Computed values

Calculations on an In atom (bonded to 6 O at 2.03 to 2.27 Å; bonded to the added O; 4.6 Å into the amorphous InGaZnO4 from the interface) at interstitial O (charge -2; 3.6 Å into the amorphous InGaZnO4 from the interface) in a stack of a-SiO2 on a-InGaZnO4 with HSE06 (remark: one small model of the interface; includes a wider rearrangement of the stack) yield a q_IAO(In) in the ground state of 1.15 e.

Calculations on an In atom (bonded to 3 O at 2.08 to 2.16 Å and 1 N at 2.16 Å; bonded to the added N; 6.0 Å into the amorphous InGa3Zn2O8 from the other interface) at an O vacancy with added N (charge -1; 6.2 Å into the amorphous InGa3Zn2O8 from the interface) in a stack of a-HfO2 on a-InGa3Zn2O8 with HSE06 (remark: one small model of the interface; includes a wider rearrangement of the stack) yield a q_IAO(In) in the ground state of 1.16 e.